DFT results

Formula & Space group & System & Functional & Remark & Result \\
\hline
Ca$_5$Ag$_4$Zn & - & (101) slab, slab thickness ca. 7 Å, Miller indices {510} in the underlying cubic lattice, Cu substitution at the outermost Ag positions & HISS+SOC & - & WF 3.16 eV \\
CuGeO$_3$ & - & neutral missing germanium atom (v$_{Ge}$) in a sheet, 30 atoms per supercell & r²SCAN & not the ground state & z$_{max}$ − z$_{min}$ of the atomic positions 6.265 Å; mean outward NN displacement Δr around the defect 0.129 Å; greatest distance moved by any host atom 3.205 Å \\
tetragonal YSi$_2$ & - & substitutional calcium on the yttrium site (Ca$_{Y}$), substitution level 1/10 & r²SCAN & - & ΔE$_{sub}$ 0.60 eV \\
(11$\bar{2}$0)-oriented trigonal Li$_6$NCl$_3$ surface & P$\bar{3}$m1 & film 3.6 angstroms in thickness & HSE06 & - & computed bandgap 2.24 eV \\
Ta3W3Mo2 & P-1 & neutral Mo-on-Ta antisite (next to 2 Mo and 6 W), 32-atom cell, from the pure elements & PET-MAD-S 1.6 (machine-learned potential) & - & E$_{form}$ 0.19 eV \\
ZrAu & P4/mmm & - & HSE06 & - & computed bandgap 0.00 eV \\
monoclinic In$_4$Ga$_2$AlP$_7$ & Cm & neutral missing gallium atom (v$_{Ga}$) (site 1 of 2), 42-atom supercell, referenced to the pure elements & GGA-PBEsol & - & E$_{form}$ 4.45 eV \\
rhombohedral Sr$_7$CaNi$_2$S$_{12}$ & R32 & - & HSE06 & - & mean atomic volume 23.3 A^3/atom \\